Simulation summary

compound, symmetry, case, functional, result
ZrPd₅Si, "P4/mmm, No. 123", -, G0W0 from r²SCAN, inelastic lifetime τ of 2 eV electrons in the G0W0 approximation 8.4 fs; G0W0 electron inelastic scattering length at 2 eV 3.4 nm; G0W0 electron inelastic scattering length at 5 eV 1.4 nm; G0W0 hole lifetime at 2 eV 20.6 fs; hole IMFP at 2 eV (G0W0) 5.8 nm
GeBrCl₂, "C2/c, No. 15", -, "r²SCAN+rVV10, from the Fermi surface", ⟨ω_p⟩ 2.13 eV
CdGe₂I₆, "R3̄, No. 148", -, r²SCAN+rVV10, V/N 35.7 Å³/atom
PtPb, P63/mmc, (10-10) surface, r2SCAN, workfunction 4.10 eV